defect chalcopyrite HgGa2Se4 [I-4] (+3% uniaxial strain along [001]) was studied in GLLB-SC, where its hole mass (harmonic mean over directions) equals 0.300 m_e. tetragonal strontium nickel tungstate (uniaxial strain ∥ [001]: +2%) was studied in r2SCAN (remark: doubtful), where its hole mass (harmonic mean over directions) equals 0.768 m_e. Within mTASK, Cd6S2SeTe3 [Cm] ((001) in-plane biaxial strain of +1%) is found to have a hole mass (harmonic mean over directions) of 0.355 m_e. Pb5Se2I6 [C2/m] (on the lattice of Pb5S2I6) was studied in rev-vdW-DF2 (remark: doubtful), where its hole mass (harmonic mean over directions) equals 0.665 m_e. Within PBEsol, ordered In0.5Ga0.25Al0.25P [R3m] is found to have a hole mass (harmonic mean over directions) of 0.210 m_e. AlInSe3 [R3m] was studied in rev-vdW-DF2, where its hole mass (harmonic mean over directions) equals 0.538 m_e, its shear modulus (Hill average) equals 17.62 GPa, its Young's modulus (Hill average) equals 45.33 GPa, its elastic constant C11 equals 82.71 GPa and its elastic constant C12 equals 35.90 GPa. Sr2MgH6 [P-3m1] (+1% uniaxial strain along [11-20]) was studied in r2SCAN (remark: doubtful), where its hole mass (harmonic mean over directions) equals 0.550 m_e. Within TASK, ScGe2SbTe5 [P3m1] is found to have a hole mass (harmonic mean over directions) of 0.085 m_e. Within PBEsol, NaMgSb [P4/nmm] is found to have a hole mass (harmonic mean over directions) of 0.386 m_e. La4SeS3O4 [Cm] was studied in PBEsol+D3 (remark: doubtful), where its hole mass (harmonic mean over directions) equals 0.851 m_e. C6H3F3 [C2/c] was studied in r2SCAN+D3(BJ) (remark: doubtful), where its hole mass (harmonic mean over directions) equals 6.889 m_e. O1-nickel dioxide (uniaxial strain ∥ [0001]: -3%) was studied in optB86b-vdW (remark: doubtful: it relaxed to a cell whose proportions differ from the given one's by over 8%), where its hole mass (harmonic mean over directions) equals 3.257 m_e, its energy relative to the unstrained cell equals 1.716 meV/atom and its uniaxial stress, positive in tension equals -1.432 GPa. Ca3SbBrCl2 [P4/mmm] was studied in r2SCAN, where its hole mass (harmonic mean over directions) equals 0.390 m_e, its shear modulus (Hill average) equals 22.77 GPa, its Young's modulus (Hill average) equals 55.98 GPa, its elastic constant C11 equals 80.67 GPa and its elastic constant C12 equals 10.13 GPa. Within GLLB-SC, CH3Cl3Sn [Pnma] is found to have a hole mass (harmonic mean over directions) of 1.565 m_e. Within r2SCAN+D4, ordered As2Te1.5S1.5 [Cm] ((001) in-plane biaxial strain of -1.2%) (remark: doubtful) is found to have a hole mass (harmonic mean over directions) of 0.593 m_e. Within r2SCAN, La2YIn3S6 [C2/m] ((010) in-plane biaxial strain of +1.5%) is found to have a hole mass (harmonic mean over directions) of 0.379 m_e, an energy relative to the unstrained cell of 3.069 meV/atom and a mean in-plane stress, positive in tension of 1.203 GPa. cubic double perovskite Ba2BiTaO6 (at 10 GPa) was studied in PBEsol, where its hole mass (harmonic mean over directions) equals 0.340 m_e. Within rVV10, C6H12N2O8 [P-1] (at 6 GPa) (remark: doubtful) is found to have a hole mass (harmonic mean over directions) of 2.837 m_e. Within r2SCAN, PbHg3S2Se2 [Pmm2] (Amm2-ordered) is found to have a hole mass (harmonic mean over directions) of 1.795 m_e and an energy relative to the Fmm2 order of 9.764 meV/atom. C10H4Cl2N4Se4 [P21/c] was studied in vdW-DF2 (remark: doubtful), where its hole mass (harmonic mean over directions) equals 2.217 m_e. Within r2SCAN+rVV10, C4HN5 [P21/c] ((010) in-plane biaxial strain of +1.6%) is found to have a hole mass (harmonic mean over directions) of 5.874 m_e. C4H6N4O3S2 [P-1] (at 2 GPa) was studied in r2SCAN+D3(BJ)-ATM (remark: doubtful: the cell isn't fully relaxed), where its hole mass (harmonic mean over directions) equals 4.989 m_e. Within PBEsol, NaScO2 [R-3m] (lattice fixed to that of NaYbO2) (remark: doubtful) is found to have a hole mass (harmonic mean over directions) of 2.169 m_e. SiH2Br2 [C2/c] (at 6 GPa) was studied in PBEsol+D3(BJ), where its hole mass (harmonic mean over directions) equals 1.287 m_e. Within WC, CdH2 [Pbcn] is found to have a hole mass (harmonic mean over directions) of 0.394 m_e. KAuCdS2 [P2/c] (+1% uniaxial strain along [100]) was studied in r2SCAN, where its hole mass (harmonic mean over directions) equals 0.962 m_e, its energy relative to the unstrained cell equals 0.159 meV/atom and its uniaxial stress, positive in tension equals 0.231 GPa. Zr3TiO8 [P-43m] was studied in r2SCAN+rVV10 (remark: doubtful), where its hole mass (harmonic mean over directions) equals 2.353 m_e. LiYO2 [P4/nmm] (on the lattice of LiBiO2) was studied in MGGAC (remark: doubtful), where its hole mass (harmonic mean over directions) equals 3.237 m_e. LuAlH6 [R-3m] was studied in PBEsol (remark: doubtful), where its hole mass (harmonic mean over directions) equals 0.370 m_e. C4H5BrClN3 [P-1] was studied in PBEsol+D3(BJ) (remark: doubtful), where its hole mass (harmonic mean over directions) equals 1.769 m_e. Within r2SCAN+D3(BJ), C10H10F6ClN2P [C2/m] (shear strain of +3% between the [100] and [010] directions) (remark: doubtful) is found to have a hole mass (harmonic mean over directions) of 6.640 m_e. Within PBEsol, CdIn2SiO6 [R3] (+4.5% [0001] uniaxial strain, lateral dimensions fixed) (remark: doubtful) is found to have a hole mass (harmonic mean over directions) of 2.344 m_e.